CdHgSSe (R3m, No. 160), uniaxial strain ∥ [0001]: -0.5%; PBEsol; total energy per atom referenced to zero strain: 0.162 meV per atom; σ (uniaxial, tension positive): -0.310 GPa
ordered Sc₀.₅Al₀.₅N (Pm, No. 6); PBEsol; mean atomic volume: 9.8 Å³ per atom
Pb2MgSe2Te (P-3m1); PBEsol; calculated minimum direct energy gap: 0.727 eV
Ba₃ZrSn₂O₉ (P4/mmm, No. 123); PBEsol; heat of formation: -2.67 eV atom⁻¹